First-principles data

Within GGA-PBE, the (10-11) surface of PaB2 (P6/mmm) is found to have a work function of 3.24 eV.

Within GGA-PBE, the La₃InB(110) surface (No. 221) is found to have a work function of 2.34 eV.

the ThIrGe₃(201) surface (No. 65) was studied in r2SCAN+rVV10, where its work function equals 3.86 eV.

the CsPt₅(101̄0) surface (No. 191) was studied in GGA-PBE, where its work function equals 3.00 eV.

the LaAu(100) surface (No. 225) was studied in GGA-PBE, where its work function equals 3.10 eV.

Within r2SCAN meta-GGA, the BaPdZn(101̄2) surface (No. 194) is found to have a work function of 2.71 eV.

the CaF2-type nickel disilicide(111) surface (no spin) was studied in GGA-PBE, where its work function equals 4.59 eV. Measurements on NiSi2 (Fm-3m) find a work function of 5.03 eV.

Within r2SCAN+rVV10, the LiScBi(001) surface (No. 129) is found to have a work function of 3.24 eV.